First-principles data

- TaCr3Cu2S8 (Pmna, orthorhombic): r2SCAN meta-GGA unsigned on-site spin magnetic moment (Cr, w/ SOC) 2.73 μ_B
- Zr4FeS8 (C2/m, monoclinic): HSE06 hybrid DFT computed energy gap 0.0 eV
- ThKCsF6 (P-31c, trigonal): r2SCAN meta-GGA cell volume per atom 25 A^3/atom
- BiPtGaO6 (P-31c): r2SCAN meta-GGA Ga quadrupolar coupling constant C_Q (absolute value) 6.35 MHz, frequency of the uppermost Ga NQR line 3.18 MHz, electric field gradient V_zz at O -14.0 ×10²¹ V/m², EFG asymmetry parameter η at the O site 0.70, O quadrupolar coupling constant C_Q (absolute value) 8.65 MHz, frequency of the uppermost O NQR line 2.41 MHz